First-principles data

We ran RPBE ΔSCF on r²SCAN+rVV10 geometries on a surface Ti atom (bonded to 8 Si, and to O of the adsorbate; level with the adsorbate-free surface's top heavy atom; one of 2 alike) beside intact adsorbed hexafluoroacetylacetone (enol) on bare TiSi2 (001) substrate (C54 phase) (coverage 0.64 per nm²) (remark: its lab check passed, but had no case like this; the thin slab distorts; the surface is metastable, as it has a lower form; its calibration, in a metal, may not carry over) and found that its core-level Ti 2p3/2 binding energy (from the Fermi level, calibrated to one measured line) is 453.97 eV.

We ran RPBE ΔSCF on r²SCAN+rVV10 geometries on a surface Ti atom (bonded to 5 N, and to Cl of the adsorbate; 0.1 Å below the adsorbate-free surface's top heavy atom; one of 3 alike) beside the adsorbed product of the step HfCl4 → HfCl3* + Cl* on pristine TiN (100) facet (coverage 0.86 per nm²) (remark: its lab check passed, but had no case like this; the program warned about the relaxation's electronic state; its calibration, in a metal, may not carry over; the product may have lower forms) and found that its core-level Ti 2p3/2 binding energy (from the Fermi level, calibrated to one measured line) is 454.75 eV.